formula, symmetry, method, result
NbMo, Pm-3m, AM05, atomic volume 16.3 Å3/atom
delafossite CuGaO2, R-3m, DFT-PBEsol, effective mass of electrons 0.47 m_e